r2SCAN run on Ga2TeSe2 (I4_1md, tetragonal) finished: formation energy = -0.62 eV/atom
r2SCAN run on sodium orthotitanate (Cmcm, orthorhombic) finished: shear modulus = 23 GPa, Young's modulus = 61 GPa